Formula; Case; Method; Remark; Solution energy (taking up rock-salt LuN and giving off wurtzite AlN) [eV per Lu]
substrate-free film of 6 cation layers cut parallel to (10-10) from a wurtzite-type AlN crystal (P63mc); dopants in the surface cation layer: 1 Lu for Al in a bare 3×2 cell of 92 Å²; one-shot HSE06 on r²SCAN+rVV10 orbitals and geometries; not checked against measurements; 0.052